* substitutionally Nb-doped MgZnO2 (Pmc21, 12.5% of Mg sites, 2.6×10²¹ cm⁻³), ordered alloy, periodic array of neutral dopants, at the undoped r2SCAN lattice, no spin-orbit coupling: LAK on r2SCAN geometries (remark: not checked against measurements) mean energy of the lowest majority-spin Nb d level in the conduction band (above the valence band edge) 3.23 eV, bottom of the lowest majority-spin Nb d level in the conduction band (above the valence band edge) 3.20 eV, top of the lowest majority-spin Nb d level in the conduction band (above the valence band edge) 3.34 eV, filling of the lowest majority-spin Nb d level in the conduction band 100 %, share on Nb of the lowest majority-spin Nb d level in the conduction band 79 %